Computed values

* AgInTeS (102) (I212121): DFT-r2SCAN surface formation energy 0.33 J/m^2
* CaMo5O8 (P21/c): Meep, on r²SCAN with the gap of HSE06 flat-lens zone efficiency η under 633 nm illumination 10.1 %
* chalcopyrite LiInSe2: DFT-HSE06 theoretical VBM–CBM gap 2.60 eV [experimental value: LiInSe2 (Pna21): band gap = 2.86 eV]
* In4Se (I4/m): r²SCAN+rVV10 total magnetic moment per atom 0.00 μB per atom